Compound  Space group  Case  Method  Remark  Result
hydroxylated rutile SnO2(110), with 4.7 terminal OH and 4.7 bridging OH per nm²  -  reaction O-H* + SnBr4 → O-SnBr3* + HBr (first ligand exchange), 1.29 nm² cell  transition-state theory on r2SCAN+rVV10  this method missed its lab check on barriers; a lower path may exist; sensitive to the slab's thickness  lg(r/s⁻¹) per free surface site, gas → TS, 1 Torr, 100 °C -6.7; lg(r/s⁻¹) per free surface site, gas → TS, 1 Torr, 200 °C -5.3; lg(r/s⁻¹) per free surface site, gas → TS, 1 Torr, 300 °C -4.3; lg(r/s⁻¹) per free surface site, gas → TS, 1 Torr, 400 °C -3.6; log10 of the rate coefficient in s⁻¹ for crossing the barrier out of the adsorbed state at 100 °C -1.9; log10 of the rate coefficient in s⁻¹ for crossing the barrier out of the adsorbed state at 200 °C 1.2
amorphous multicomponent oxide with In, Ga and Zn cations in a mole ratio of 2:1:3  -  O atom (bonded to 2 In, 1 Ga and 1 Zn; to 1 In, 1 Ga and 1 Zn without the defect; 2.87 Å from the defect) at an O vacancy (charge +2; the missing O was bonded to 3 In and 1 Zn; nearest metals In at 2.3 Å, In at 2.3 Å, In at 2.4 Å, Zn at 2.8 Å and Zn at 3.3 Å)  r2SCAN meta-GGA  not checked against measurements; a learned potential made the glass; without the cell's charged background, about 0.2 eV higher per unit of positive charge; with the core hole its sign may differ  initial-state O 1s core-level shift (CLS) from the mean O binding energy in the defect-free film 0.07 eV; O 1s binding energy shift without final-state effects, relative to the same atom in the absence of the defect 0.02 eV
amorphous GeSe2  -  reaction Se-Se + HBr → Se-Br + H-Se of one molecule with one Se-Se bond, at one 2.34 Å bond picked for a low transition state and for a low product, with the attacked Se bonded to 1 Se and 1 Ge, and the leaving Se to 1 Se and 1 Ge at an angle of 101° to the bond, in the product  r2SCAN+rVV10  a learned potential made the glass  net Bader charge of the selenium atom under attack -0.09 e; QTAIM charge of the leaving Se atom -0.11 e; partial charge (Bader) on the molecule's Br -0.33 e; Bader charge of the transferred hydrogen -0.02 e
HfO2(-111) (monoclinic, hydroxylated, terminal OH 2.3/nm², bridging OH 2.3/nm²)  -  band of the O-H stretch of hydrogen-bonded OH bonded to two Hf (the lower in wavenumber of 2 such; one mode per cell) at the reacting site after the step O-H* + MoOCl4 → O-MoOCl3* + HCl, 1.3 nm² surface cell  rev-vdW-DF2  other bonds also changed, which the equation doesn't show; the product may have lower forms  average length of the stretching bonds 0.994 Å
α-beryllium monoxide  -  V(O) defect, total magnetic moment 0 μB for q = -2 and 1 μB for q = -3  HSE06 hybrid DFT  a lower electronic state was found; one charge is never the lowest (negative U); one vibration describes it poorly; such barriers missed their lab check, and real ones can be far lower  classical barrier for electron capture at charge state -2 (configuration-coordinate diagram) 0.16 eV; Marcus-theory energy barrier to electron capture, initial charge -2 0.18 eV
monoclinic zirconium(IV) oxide  -  F(O)-Sc(Zr), charge 0, on the O site with 3 Zr at 2.05 to 2.16 Å, atom: Sc with 6 O at 2.06 to 2.32 Å and 1 F at 2.18 Å, part of the defect  r2SCAN ΔSCF  such values missed their lab check, which had only other elements  Sc 2p core-level shift with respect to Sc_Zr in the -1 charge state 0.46 eV; initial-state contribution to the Sc 2p core-level shift relative to substitutional Sc on the Zr site in charge state -1 0.43 eV; final-state contribution to the Sc 2p core-level shift relative to Sc on the Zr site in charge state -1 0.03 eV
Co_6 cluster on α-cristobalite SiO2(101) (2.4 OSiMe3/nm², 2.4 OH/nm²)  -  lowest-lying isomer found, unreacted with the support  rev-vdW-DF2  the same calculation in r2SCAN+rVV10 missed its lab check; may include a change of the surface itself; an atom lies within the surface; a lower flat form between the capping groups may have been missed; rests on an intact structure that is metastable against reacting with the surface; the flat form may be barely stable, or a saddle; the flat form isn't level  ΔE per atom relative to bulk metal 2.24 eV; binding energy per atom relative to free atoms (positive = bound) 2.93 eV; fragmentation energy, N → 4 + 2 atoms, both fragments adsorbed 3.69 eV; fragmentation energy, N → 3 + 3 atoms, both fragments adsorbed 3.69 eV
Al7BN8  Cm  W(B) defect, ordered phase of the alloy  r2SCAN meta-GGA  -  Bader charge of the W atom in charge state +3 2.58 e; Bader charge of the W atom in charge state +2 2.30 e; Bader charge of the W atom in charge state +1 1.98 e; Bader charge of the W atom in charge state -1 1.15 e
a 3-layer stack of MoSe2 in AbA CaC AbA stacking  -  sites lettered from the bottom, anions in capitals  rev-vdW-DF2  not checked against measurements; sensitive to the choice of valence shells  interlayer binding energy Eb per interface 22.57 meV Å⁻²
single-atom Pb on monolayer h-BN  -  -  HSE06//r2SCAN+rVV10  the same calculation in r2SCAN+rVV10 missed its lab check on barriers  surface migration energy by the hopping mechanism, easiest direction 0.134 eV
gas-phase ligand-exchange reaction SnCl2 + SiH2I2 → SnClI + SiH2ClI  -  -  CCSD(T)//ωB97X-D3(BJ)  not checked against measurements  ΔrH(298 K) -26.9 kJ/mol
gaseous GeF(hmds)  -  name: (bis(trimethylsilyl)amido)fluorogermanium  G0W0@ωB97X-D3(BJ)//ωB97X-D3(BJ)  -  EB of occupied level 19 (numbered from the HOMO, degenerate levels grouped) 15.3 eV; EB of occupied level 20 (numbered from the HOMO, degenerate levels grouped) 16.5 eV; EB of occupied level 21 (numbered from the HOMO, degenerate levels grouped) 17.3 eV
gaseous SiMe3(NMe2)  -  name: (dimethylamino)trimethylsilane (DMATMS)  binary-encounter-Bethe (BEB) theory on G0W0 levels//ωB97X-D3(BJ)  this method missed its lab check  total electron-impact ionization cross section at the peak 21.8 Å²
clean β-Si3N4(0001) surface  -  N atom (bonded to 2 H and N, and to Si of the surface; donating 2 H bonds to N) of intact adsorbed N2H4, at a coverage of 0.67/nm²  r2SCAN on r2SCAN+rVV10 geometries  the surface is metastable, as it has a lower form  ground-state Bader charge of N -1.15 e; net Bader charge of the core-ionized nitrogen atom, core-hole charge included -1.14 e; Bader electrons gained by the adsorbate upon core-hole creation (overestimates the charge transfer) 0.26
Ti2CN  I41/amd  F migration by the interstitial mechanism, at rest F takes a site of N and pushes that atom out, in the fastest direction, along [001], under 1 bar of F2, as if the solution stayed dilute and no compound formed  PBEsol + harmonic transition-state theory on rescaled r2SCAN geometries and vibrations  not checked against measurements; the lowest interstitial has a host atom off its site, which may take a high barrier to reach; in the undisturbed crystal it would dissolve less, bind to vacancies much more strongly and perhaps move faster; reaching this path from the most stable site may cost more  log10 P (permeability in atoms/m/s, T = 100 °C) -31.1; log10 P (permeability in atoms/m/s, T = 400 °C) -9.3; log10 P (permeability in atoms/m/s, T = 800 °C) 0.8
amorphous multicomponent oxide with In, Ga and Zn cations in a mole ratio of 2:1:2  -  Zn atom (bonded to 5 O; to 4 O without the defect; 2.50 Å from the defect) at interstitial H (charge -1; as a hydroxyl; nearest metals Zn at 2.5 Å, In at 2.7 Å, In at 2.8 Å, In at 3.0 Å and Zn at 3.1 Å)  HSE06 on r2SCAN geometries  such values missed their lab check; a learned potential made the glass; metals trap two of the electrons, and in HSE06 such forms are almost never as stable as charge +1; includes a lasting rearrangement of the glass  ⁶⁷Zn quadrupolar coupling constant C_Q -17.9 MHz
adsorbed CH3CH2OH → adsorbed CH3CH2O + adsorbed H on Ir(111) bearing 2.5 Me-amd ligands per nm²  -  1.61 nm² cell, Me-amd: N,N'-dimethylacetamidinate  r2SCAN+rVV10//rev-vdW-DF2  the same calculation in rev-vdW-DF2 missed its lab check on clean surfaces' barriers  Ea from the adsorbed reactant 0.64 eV; reverse activation barrier from the separately adsorbed products 0.60 eV
InGaZnO4 (amorphous, bare surface)  -  N atom (bonded to 2 C and Hf) of intact adsorbed HfCp(NMe2)3, at a coverage of 0.86/nm²  PBEsol ΔSCF on r2SCAN+rVV10 geometries  not checked against measurements; one small patch, and a learned potential made the glass  core-level N 1s binding-energy shift relative to N bonded to 2 C and Hf in gaseous HfCp(NMe2)3, a mean over 3 such atoms 0.33 eV
Ru(10-10) with 6.5 Cl per nm² on its terrace  -  etch step *RuO2Cl + *Cl → RuO2Cl2(g) (the Ru is an adatom, and takes Cl from the terrace), 0.92 nm² cell  r2SCAN+rVV10  r2SCAN+rVV10's magnetism here may be an artefact; the saddle may be that of another motion  transition-state Bader charge of the reacting Cl atom -0.45 e
chromium adatom on a single layer of InSe in vacuum, with no substrate  -  -  r2SCAN+rVV10  such values missed their lab check  (1-/0) acceptor level above the valence band 2.28 eV; (1-/0) acceptor level below the conduction band -0.21 eV; (0/-1) charge transition level relative to the vacuum level -3.99 eV
the reaction Zr(CH2)* → Zr* + CH2* on Al-terminated D023-ZrAl3(110)  -  -  r2SCAN+rVV10//rev-vdW-DF2  the same calculation in rev-vdW-DF2 missed its lab check  Ea from the adsorbed reactant 0.89 eV
*Al(C2H5)3 decomposition to *Al(C2H5)2 + *C2H5 over the Al-terminated (110) facet of Al3Ta already covered by 5.0 I adatoms per nm²  -  supercell area of 1.4 nm²  r2SCAN+rVV10//rev-vdW-DF2  the same calculation in rev-vdW-DF2 missed its lab check on clean surfaces' barriers; the saddle has no imaginary mode on a rigid slab; it binds differently on the clean surface; the clean surface's value is doubtful  change in apparent activation energy relative to the clean surface, both measured from the gas phase 0.87 eV
SiO2 on the polar faces of 4H-SiC  -  Si atom (bonded to 3 C at 1.85 to 1.88 Å and 1 P at 2.18 Å; bonded to the added P; 1.4 Å into the 4H-SiC from the interface at the C face (000-1) of 4H-SiC) at a C dangling bond (backed by three Si) with P in place of the C (charge 0; 0.3 Å into the 4H-SiC from the interface at the C face (000-1) of 4H-SiC) in a stack  PBEsol ΔSCF on HSE06 geometries  atoms' shifts narrowly missed their lab check; one small model of the interface; the frozen core made Si's shifts 12% too large in test molecules  Si 2p CLS vs. the mean BE inside defect-free 4H-SiC -0.06 eV; initial-state component of the Si 2p binding-energy shift, referenced to the average peak position inside pristine 4H-SiC -0.07 eV; core-hole relaxation contribution to the Si 2p chemical shift vs. the defect-free 4H-SiC interior average 0.01 eV
reaction Ru(C6H6)(chd)* → Ru(cyclo[CCHCHCHCHCH])(chd)* + H* on Al-terminated RuAl(100) precovered with 4.3 C2H5 per nm²  -  1.61 nm² cell, chd: 1,3-cyclohexadiene  RPBE//rev-vdW-DF2  the barrier may be too high, as the path starts above the reactants' lowest state; the barrier may be too low, as DFT didn't follow the whole path; the reactant is unbound in this method, so this means little  Ea from the adsorbed reactant 2.83 eV